Simulation summary

[MACE-MPA-0 (machine-learned potential)] Ca2SbBr (space group No. 123): elastic constant C44 = 19.35 GPa, ν_H = 0.243, v_L (polycrystal) = 4.181 km s⁻¹, speed of sound (shear waves, polycrystal) = 2.438 km s⁻¹, θ_D^el = 255.9 K
[DFT-r2SCAN] Mg2Zn3S4Te (space group No. 160): average electron effective mass = 0.21 m₀
[GW (G₀W₀@r2SCAN)] stannite Ag2CdSnSe4, (110)-plane biaxial strain: +1.5%: computed band gap E_g = 0.45 eV
[DFT-r2SCAN] CsNS3 (space group No. 160): mass per unit volume = 2.775 g/cm3, average distance from each atom to its closest neighbor = 2.031 Å, a = 7.221 Å, c-axis lattice parameter = 9.664 Å, average distance from the Cs site to its 16 nearest neighbors = 3.811 Å